DFT results

Task: estimate the r²SCAN+SOC result for AgAuIn₄ (Ama2) (remark: doubtful: it includes the strain energy of another functional's geometry).
Answer: energy relative to the P-6m2 order -9.547 meV/atom

Q: What does r2SCAN give for CsTlSe (P4/nmm)?
A: The calculated band gap is 1.4 eV.

Q: What does PET-MAD-S 1.6 (machine-learned potential) give for CsLiAgF₆ (P-31c)?
A: The lowest optical phonon at the zone centre (negative if imaginary) is -174.6 cm⁻¹.

Task: estimate the BEEF-vdW result for Ti₂Cu₃Ni (Cmmm) (in the Ti₂Cu₃Al lattice).
Answer: calculated band gap 0.0 eV

Task: estimate the PBEsol result for Pt₄NiCu₃ (P4/mmm) (uniaxial strain ∥ [100]: +3%).
Answer: lattice constant c 6.998 Å, density 16.13 g/cm³, mean distance to the nearest neighbour 2.585 Å, shortest distance from Ni to its first shell of neighbours 2.577 Å, longest distance from Ni to its first shell of neighbours 2.753 Å and mean transverse strain -1.162 %

Q: What does HSE06+D3 give for C₁₀H₈I₂N₂Pt (C2/c) (pressure: 1 GPa)?
A: The calculated smallest direct gap is 2.521 eV.

Q: What does SevenNet-0 (machine-learned potential) give for Nb₈Cu (I4/mmm) (remark: without LO-TO splitting)?
A: The highest zone-center phonon is 169 cm⁻¹.

Q: What does SevenNet-l3i5 (machine-learned potential) give for Ir8Ni (I4/mmm)?
A: The volume is 14 Å³ per atom.